Crystal	Symmetry	System	Functional	Result
monoclinic Ag$_2$CdSiS$_2$Se$_2$	C2	Mg atom occupying an Ag lattice site (MgAg), 1 in every 8 substituted	PBEsol	computed largest energy gap near the Fermi level 0.565 eV; computed energy of the lowest unoccupied state relative to the highest occupied state 0.000 eV
rhombohedral Hf$_2$Mo$_3$Cr	R$\bar{3}$m	neutral Mo-site vacancy (VMo), supercell size: 24 atoms	PBEsol	DOS within ~0.4 eV of E$_F$ 0.872 states/eV per atom